{"compound": "bilayer of H-MoSTe (S-Mo-Te from the bottom) midway between AbA BcB and AbA CaC stacking", "system": "stacking written from the bottom layer up, anion sites capitalized", "method": "rev-vdW-DF2", "remark": "not checked against measurements; rough, as the gap is nearly or fully closed; sensitive to the choice of valence shells", "total energy referenced to the AbA BcB-stacked structure [meV per unit cell]": 28.10, "interlayer distance between facing atomic planes [Å]": 3.323}
{"compound": "two-layer WSSe stack with atomic planes Se, W, S, S, W, Se from bottom to top, in the intermediate stacking halfway between AbA BcB and AbA CaC", "system": "ε_biaxial = +4%, registry given bottom first, anions in caps", "method": "r2SCAN+rVV10", "remark": "not checked against measurements", "total energy referenced to the AbA BcB-stacked structure [meV per unit cell]": 17.41, "interlayer distance between facing atomic planes [Å]": 3.154}